When the reaction TaH3(Cp)* → TaH3* + (Cp)* on Si-terminated TaSi2(10-12) is calculated with harmonic transition-state theory on RPBE//rev-vdW-DF2 (remark: the surface itself rearranges; a much lower path may exist; DFT didn't follow the whole path), the log10 k_fwd (s⁻¹) at 200 °C is -15.4, the log10 k_fwd (s⁻¹) at 300 °C is -10.5, the log10 k_fwd (s⁻¹) at 400 °C is -7.0 and the 300 °C reverse rate constant per site at unit coverages, log10(k/s⁻¹) is 1.6.